Simulation summary

When Ta2MoO7 (space group P21/c) is calculated with r2SCAN+U+rVV10 (remark: the magnetic order is undecided), the highest magnetic moment on any atom is 1.20 μB, the μ_0M is 0.20 T, the abs(P(E_F)) is 100 % and the energetic preference for ferromagnetism over the lowest-lying alternative ordering is 0.0 meV per magnetic atom.